| crystal | space group | system | observed | theory | magnetic moment [μB per atom] |
|---|---|---|---|---|---|
| BiFeO3 | R3m | on the lattice of BiRuO3 | BiFeO3 (perovskite): saturation moment per atom = 0.01 μB (in a saturating field, 5 K, weak ferromagnetism of canted antiferromagnet, epitaxial film, SQUID magnetometry) | PBE | 0.8 |
| GeMnS2 | C2/m | (001) biaxial strain, ε = -0.5% | - | LDA (VWN)+U | 0.0 |
| Al6Ni6RuSc4 | Im-3m | - | - | PBE | 0.0 |
| Co4InTl | P-6m2 | - | - | PBEsol | 0.7 |
| CrFe3Na4O8 | P-1 | - | - | PBE+U | 0.1 |
| B2 TiAu | Pm-3m | - | - | PBE | 0.5 |
| HfVS4 | P-4m2 | - | - | PBEsol | 0.2 |
| CoMn3NiPd | P4mm | - | - | PBEsol | 2.3 |